Calculated properties

crystal, space group, system, functional, remark, mean electron mass [m_e], measured
HfZrTi₂O₈, "Cm, no. 8", -, GGA-PBEsol, -, 0.83, -
N, "C2/c, no. 15", -, HSE06+D3, -, 1.88, -
ordered Mg₀.₃₇₅Hg₀.₆₂₅S, "R3m, no. 160", -, r²SCAN, -, 0.10, -
CSe2, Pa-3, at 2 GPa, r2SCAN+rVV10, -, 1.43, -
C₄H₆I₂N₂Zn, "Cmcm, no. 63", at 8 GPa, GLLB-SC, -, 1.09, -
chalcopyrite CdSnP2, I-42d, -, AK13, -, 0.15, electron mass 0.035 m_e (density-of-states)
C₂H₃AgClN, "P2₁/m, no. 11", at 4.5 GPa, rev-vdW-DF2, doubtful, 1.55, -
Rb₂SnH₅F, "I4mm, no. 107", +0.75% uniaxial deformation along [100], GGA-PBEsol, -, 0.51, -
LiSeAsS, "Cm, no. 8", ε_biax = +1% in the (100) plane, PBEsol+D3(BJ), doubtful, 0.12, -
AlBNP, "C2/m, no. 12", at 5 GPa, r2SCAN+rVV10, -, 0.52, -
PbZnSe₂, "C2/m, no. 12", -, r²SCAN, doubtful, 0.14, -
o-HfO₂, "Pca2₁, no. 29", -2.25% uniaxial deformation along [001], HLE16, -, 1.61, -
MoCl₆, "P3̄1m, no. 162", at 0.5 GPa, LDA, -, 0.95, -
CsLi₂Cl₃, "P4̄m2, no. 115", -, GGA-PBEsol, doubtful: two programs disagree under PBEsol, 0.42, -
MgZn₄S₄Se, "Imm2, no. 44", -, vdW-DF3-opt2, -, 0.16, -
Cs₄Au₂AsP, "Amm2, no. 38", -2.4% uniaxial deformation along [100], GGA-PBEsol, -, 0.35, -